1. Co6 Ta1 W1 (space group P4/mmm): EAM (force field) bulk modulus 213 GPa
2. ordered WS1.5Se0.5 (space group P3m1): HSE06@PBE calculated band gap 1.26 eV